We ran rev-vdW-DF2 on atomic carbon adsorbed on ZrAl3(110) (D0_23 structure, Al termination) (supercell area of 1.47 nm²) (remark: not checked against measurements; lies above a mixture of thinner and denser layers in rev-vdW-DF2) and found that its mean formation energy per adsorbate (2.0 per nm², against CH4(g) and H2(g)) is 2.00 eV.

We ran LAK on r2SCAN geometries on a Zn atom (bonded to 4 O at 1.90 to 2.02 Å) in amorphous indium zinc oxide with an atomic In:Zn ratio of 1:5 (non-defective cell, melt-quench realization 6) (remark: such values missed their lab check; a learned potential made the glass) and found that its quadrupole coupling C_Q of ⁶⁷Zn is 20.2 MHz.

We ran r²SCAN on hafnium-site strontium in ZrHfO4 (space group #7) (0 charge state, polar o-phase, Hf and Zr ordered on alternate (001) planes) (remark: such values missed their lab check) and found that its initial-state O 1s binding-energy shift from the perfect crystal (one atom 2.3 Å from the defect's centre) is -0.45 eV, its initial-state O 1s binding-energy shift from the perfect crystal (mean over 2 atoms 2.4 Å from the defect's centre, the lower in value of 2 sorts there) is -0.48 eV, its initial-state O 1s binding-energy shift from the perfect crystal (one atom 2.4 Å from the defect's centre, the higher in value of 2 sorts there) is -0.33 eV, its initial-state O 1s binding-energy shift from the perfect crystal (one atom 2.5 Å from the defect's centre) is -0.58 eV, its initial-state O 1s binding-energy shift from the perfect crystal (one atom 2.6 Å from the defect's centre, the lower in value of 2 sorts there) is -0.42 eV and its initial-state O 1s binding-energy shift from the perfect crystal (one atom 2.6 Å from the defect's centre, the higher in value of 2 sorts there) is 3.11 eV.

We ran HSE06 on r2SCAN geometries on a Zn atom (bonded to 5 O; 3.39 Å from the defect) at an O vacancy holding one H (charge +1; as H on metal; the missing O was bonded to 1 In and 3 Zn; nearest metals Zn at 1.8 Å, In at 2.1 Å, Zn at 2.5 Å, Zn at 2.6 Å and Zn at 2.9 Å) in amorphous indium zinc oxide with an atomic In:Zn ratio of 1:3 (remark: such values missed their lab check; a learned potential made the glass; the sign means little, as η is near 1) and found that its quadrupole coupling C_Q of ⁶⁷Zn is -20.9 MHz.

We ran optB88-vdW//rev-vdW-DF2 on Al(C2H5)2Cl adsorbed on the Al/Rh-terminated RhAl(110) surface (remark: the same calculation in rev-vdW-DF2 missed its lab check on binding energies) and found that its harmonic free energy of adsorption at 10 Pa (300 °C) is -0.05 eV and its harmonic free energy of adsorption at 10 Pa (400 °C) is 0.23 eV.

We ran transition-state theory with Eckart tunneling on r2SCAN-D4//ωB97X-D3(BJ) on the gas-phase silylation Pt(CH3)2(cod) + SiH2Cl2 → Pt(SiHCl2)(CH3)(cod) + CH4 (cod: 1,5-cyclooctadiene) (remark: not checked against measurements) and found that its log10 of the rate constant in cm³ molecule⁻¹ s⁻¹ (100 °C, high-pressure limit) is -22.9, its log10 of the rate constant in cm³ molecule⁻¹ s⁻¹ (200 °C, high-pressure limit) is -21.4, its log10 of the rate constant in cm³ molecule⁻¹ s⁻¹ (300 °C, high-pressure limit) is -20.5 and its log10 of the rate constant in cm³ molecule⁻¹ s⁻¹ (400 °C, high-pressure limit) is -19.8.

We ran r²SCAN on a monolayer of SnS-type Pb2STe whose upper sublayer holds Pb and S and whose lower sublayer holds Pb and Te (zero-polarization structure, full cell relaxation) (remark: not checked against measurements) and found that its energy relative to the polar form is 69.46 meV per 4-atom cell.

When the reaction Rh(C2H4)2(acac)(g) + 47/6 O3(g) → Rh(s) + 9 CO2(g) + 15/2 H2O(g) (acac: acetylacetonate) is calculated with RPBE//rev-vdW-DF2 (remark: this method missed its lab check, putting depositions too far uphill), the electronic reaction energy is -60.17 eV, the reaction free energy with each gas at 1 bar (200 °C) is -64.92 eV, the reaction free energy with each gas at 1 bar (300 °C) is -65.96 eV and the reaction free energy with each gas at 1 bar (400 °C) is -66.99 eV.

We ran RPBE on a single Na adatom on Pd(100) (remark: the same calculation in r2SCAN+rVV10 missed its lab check on barriers; the slab's magnetism may be an artefact) and found that its hopping diffusion barrier in the easiest direction is 0.147 eV.

We ran PBEsol ΔSCF on r2SCAN+rVV10 geometries on an N atom (bonded to 2 H and N, and to Cu of the surface) of intact adsorbed tBuNHNH2 on Cu(111) (clean surface) (coverage = 1.14/nm2) (remark: not checked against measurements) and found that its core-level N 1s binding-energy shift (relative to N bonded to 2 H and N in gaseous tBuNHNH2, after adding the adsorbate-free surface's work function) is 0.23 eV.

When the reaction O-H* + SiH3(NiPr2) → O-SiH3* + HNiPr2 (first ligand exchange) on hydroxylated α-phase Al2O3(0001) slab with 5.1 on-top OH and 5.1 bridging OH per nm² (1.37 nm² supercell) is calculated with transition-state theory on HSE06-D3(BJ)//r2SCAN+rVV10 (remark: r2SCAN+rVV10 missed its lab check on barriers), the log10 of the rate constant of crossing the barrier in s⁻¹ (from the adsorbed state, 100 °C) is 3.6, the log10 of the rate constant of crossing the barrier in s⁻¹ (from the adsorbed state, 200 °C) is 5.5, the log10 of the rate constant of crossing the barrier in s⁻¹ (from the adsorbed state, 300 °C) is 6.8 and the log10 of the rate constant of crossing the barrier in s⁻¹ (from the adsorbed state, 400 °C) is 7.6.

When the reaction Ir(hfac)(CO)2* → Ir(CO)2* + hfac* on Ir(111) precovered with 4.3 C2H5 per nm² (1.61 nm² cell, hfac: hexafluoroacetylacetonate) is calculated with r2SCAN+rVV10//rev-vdW-DF2 (remark: the same calculation in rev-vdW-DF2 missed its lab check on clean surfaces' barriers; the barrier may be too high, as the path starts above the reactants' lowest state; any barrier to entering the layer is left out), the energy of the transition state relative to the gas-phase reactant is -0.54 eV.

We ran HSE06 on gold at an interstitial site in rhombohedral YOF (remark: a lower state may be missing; the guest may have taken a host atom's site; spin-orbit coupling matters here, and is left out; less sure for a partly filled d or f shell; the host's gap may be too narrow; this method missed its lab check) and found that its transition level above valence band (+1/-1) is 4.35 eV and its transition level below conduction band (+1/-1) is 2.29 eV.

When a C atom (in C8H23OSb2Si2; bonded to 2 H, O and C) of the adsorbed product of the step O-Sb(OEt)2* + Sb(SiMe3)3 → O-Sb(OEt)(Sb(SiMe3)2)* + SiMe3(OEt) (earlier: Sb(OEt)3 binds at O-H and loses OEt as EtOH) on (101) face of alpha-cristobalite SiO2 carrying 4.9 hydroxyls per square nanometre as single silanols (coverage = 0.61/nm2) is calculated with r2SCAN on r2SCAN+rVV10 geometries (remark: the product may have lower forms), the Bader charge of C (ground state) is 0.51 e.

When Al(C2H5)3 adsorbed on the Al/Ni-terminated (110) surface of NiAl precovered with 3.0 Me-amd per nm² (1.64 nm² cell, Me-amd: N,N'-dimethylacetamidinate) is calculated with rev-vdW-DF2 (remark: this method missed its lab check on clean surfaces), the adsorption energy (negative if bound) is -0.56 eV.

We ran PBEsol on r2SCAN geometries on an extra Mg atom in amorphous Si4O5N2 (charge 0, mean over cells' lowest sites) (remark: not checked against measurements; a learned potential made the glass) and found that its solution energy (against bulk Mg) is -0.56 eV and its solution energy (against a free Mg atom) is -2.28 eV.

We ran r²SCAN on interstitial Ar in CoSi2 (space group Fm-3m) (most stable site, Ar takes a site of Co and pushes that atom out, Ar next to 8 Si and 1 Co, host Co displaced off the lattice sites) (remark: rough, from a coarse k-mesh) and found that its relaxation volume is 25.1 Å³.

We ran r2SCAN+rVV10 on the band of the C-H stretch of CH3 bonded to N (the 2nd highest in wavenumber of 3 such; one mode per cell) at the reacting site after the step N-H* + Hf(NMe2)4 → N-Hf(NMe2)3* + HNMe2 on a-Si3N4 with NH2 and NH surface densities of 4.3 and 4.3 nm⁻² (1.2 nm² surface cell) (remark: such values missed their lab check in r2SCAN+rVV10; one small patch, and a learned potential made the glass; the product may have lower forms) and found that its harmonic wavenumber is 2999 cm-1, its anharmonic wavenumber (Morse estimate) is 2869 cm-1 and its harmonic wavenumber with D in place of H is 2210 cm-1.

When a Ga atom (with a share of the trapped electrons; neighbours O at 1.96, 2.01, 2.02 and 2.11 Å; nearest metal Ga at 2.45 Å; 3.15 Å from the defect) at interstitial H (charge -1; as a hydroxyl; nearest metals Ga at 2.3 Å, Ga at 2.8 Å, Ga at 2.8 Å, Ga at 2.8 Å and Ga at 3.2 Å) in amorphous indium gallium oxide with an atomic In:Ga ratio of 1:5 is calculated with r²SCAN (remark: not checked against measurements; a learned potential made the glass; the structure isn't a minimum in HSE06; metals trap two of the electrons, and in HSE06 such forms are almost never as stable as charge +1; without the cell's charged background, about 0.2 eV higher per unit of positive charge; with the core hole its sign may differ), the initial-state Ga 1s binding-energy shift (relative to its element's mean in the defect-free film) is -0.21 eV and the initial-state Ga 1s binding-energy shift (relative to the same atom without the defect) is -0.21 eV.

When one triplet O2 molecule in amorphous Y2Si2O7 (at one cell's lowest site, centred 2.59 Å from the nearest atom of the undisturbed glass, closest contact O to O 2.69 Å, at rest) is calculated with r2SCAN+rVV10 (remark: a learned potential made the glass; the search can miss sites where the gas takes an electron or reacts), the Bader charge of the molecule is -0.08 e, the share of the free molecule's spin that stays on it is 0.97, the bond length in the molecule is 1.226 Å, the largest displacement of an atom of the glass is 0.15 Å and the strain energy of the glass is 0.07 eV.

We ran HSE06-D3(BJ)//r2SCAN+rVV10 on the reaction HfCl2* + F* + HCl(g) → HfCl3* + HF(g) at a top Hf atom (originally bonded to 6 F) on HfF4 (-111) (1.78 nm² supercell) (remark: not checked against measurements; a state may be metastable) and found that its reaction energy of the ligand's uptake is 0.41 eV.

We ran r2SCAN ΔSCF on r2SCAN+rVV10 geometries on an N atom (in C4H13N2OZr; bonded to 2 C and Zr; accepting an H bond from O; one of 2 alike) of the adsorbed product of the step O-Zr(NMe2)3* + H2O → O-Zr(NMe2)2(OH)* + HNMe2 (earlier: Zr(NMe2)4 binds at O-H and loses NMe2 as HNMe2) on hydroxylated hexagonal La2O3(0001), with 10.0 OH per nm² (coverage 0.83 per nm²) (remark: not checked against measurements; one of several forms of this termination; the surface is metastable, as it has a lower form; the product may have lower forms) and found that its initial-state part of the N 1s shift (relative to N bonded to 2 C and Zr in gaseous Zr(NMe2)4) is -1.19 eV.

We ran LAK on r2SCAN geometries on a Ga atom (bonded to 4 O; 3.25 Å from the defect) at interstitial H (charge -1; as a hydroxyl; nearest metals Ga at 2.5 Å, Zn at 2.6 Å, Ga at 2.7 Å, Zn at 2.8 Å and Ga at 3.0 Å) in amorphous gallium zinc oxide with an atomic Ga:Zn ratio of 5:1 (remark: such values missed their lab check; a learned potential made the glass; metals trap two of the electrons) and found that its quadrupole coupling C_Q of ⁷¹Ga is 12.7 MHz.

We ran DD-PBE0 on HSE06 geometries on Ru on Zn's site in wurtzite ZnO (space group P63mc) (charge 0, spin 2, about Cs symmetry, nucleus: Ru with 4 O at 2.08 to 2.21 Å, part of the defect and with the most spin) (remark: not checked against measurements) and found that its quadrupole coupling eQVzz/h of ¹⁰¹Ru is -187 MHz.